DFT results

According to DFT (r2SCAN), an O atom (bonded to 3 Ga; 2.78 Å from the defect) at an O vacancy holding one H (charge +1; as H on metal; the missing O was bonded to 2 Ga and 1 Zn; nearest metals Ga at 2.0 Å, Ga at 2.0 Å, Zn at 2.6 Å, Ga at 3.1 Å and Ga at 3.3 Å) in amorphous Ga-Zn-O with Ga:Zn = 5:1 (remark: such values missed their lab check; a learned potential made the glass) has a quadrupole coupling C_Q of ¹⁷O of 4.99 MHz and a field-gradient asymmetry η of 0.88.
At the DFT (r2SCAN) level, an O atom (bonded to 2 In and 1 Ga at 1.83 to 2.16 Å) in amorphous 1:2:1 indium-gallium-zinc oxide (defect-free, quenched sample 7) (remark: such values missed their lab check; a learned potential made the glass) shows a quadrupole coupling C_Q of ¹⁷O of 5.54 MHz and a field-gradient asymmetry η of 0.21.
According to LAK on r²SCAN geometries, an O atom (bonded to 4 In; 2.66 Å from the defect) at interstitial H (charge +1; as a hydroxyl; nearest metals In at 2.5 Å, In at 2.6 Å, In at 2.7 Å, In at 2.8 Å and In at 2.9 Å) in In2O3 in the amorphous state (remark: such values missed their lab check; a learned potential made the glass) has a quadrupole coupling C_Q of ¹⁷O of 2.12 MHz.
At the LAK on r²SCAN geometries level, an O atom (bonded to 1 In, 1 Ga and 2 Zn; 3.10 Å from the defect) at interstitial H (charge -1; as a hydroxyl; nearest metals Zn at 2.6 Å, Zn at 2.7 Å, Ga at 2.7 Å, In at 2.8 Å and Ga at 2.9 Å) in amorphous 1:3:2 indium-gallium-zinc oxide (remark: such values missed their lab check; a learned potential made the glass; metals trap two of the electrons, and in HSE06 such forms are almost never as stable as charge +1; the sign means little, as η is near 1) shows a quadrupole coupling C_Q of ¹⁷O of -2.13 MHz.
At the LAK on r²SCAN geometries level, an O atom (bonded to 3 In; 2.49 Å from the defect) at interstitial H (charge +1; as a hydroxyl; nearest metals In at 2.6 Å, In at 2.7 Å, In at 2.7 Å, In at 3.0 Å and In at 3.1 Å) in amorphous 4:1:1 indium-gallium-zinc oxide (remark: such values missed their lab check; a learned potential made the glass) shows a quadrupole coupling C_Q of ¹⁷O of 5.05 MHz.
According to HSE06 on r²SCAN geometries, an O atom (bonded to 2 In, 1 Ga and 1 Zn; 3.47 Å from the defect) at an O vacancy holding one H (charge -1; as H on metal; the missing O was bonded to 2 In, 1 Ga and 1 Zn; nearest metals Ga at 1.9 Å, Zn at 2.1 Å, In at 2.2 Å, In at 2.4 Å and In at 3.6 Å) in amorphous 3:2:1 indium-gallium-zinc oxide (remark: such values missed their lab check; a learned potential made the glass; it may ionize in a larger cell; metals trap two of the electrons, and in HSE06 such forms are almost never as stable as charge +1) has a quadrupole coupling C_Q of ¹⁷O of 2.46 MHz.
According to DFT (r2SCAN), an O atom (bonded to 3 Ga; 3.20 Å from the defect) at interstitial H (charge -1; as H on metal; nearest metals Ga at 1.5 Å, Ga at 2.5 Å, Ga at 2.8 Å, Ga at 3.0 Å and Ga at 3.2 Å) in Ga2O3 in the amorphous state (remark: such values missed their lab check; a learned potential made the glass; usually not the lowest form at this charge; includes a lasting rearrangement of the glass) has a quadrupole coupling C_Q of ¹⁷O of 5.26 MHz and a field-gradient asymmetry η of 0.04.
At the LAK on r²SCAN geometries level, an O atom (bonded to 3 Ga; 3.20 Å from the defect) at an O vacancy (charge +2; the missing O was bonded to 1 In and 2 Ga; nearest metals Ga at 2.2 Å, In at 2.3 Å, Ga at 2.7 Å, Ga at 2.9 Å and Ga at 3.3 Å) in amorphous In-Ga oxide (In:Ga = 1:5) (remark: such values missed their lab check; a learned potential made the glass) shows a quadrupole coupling C_Q of ¹⁷O of 5.24 MHz.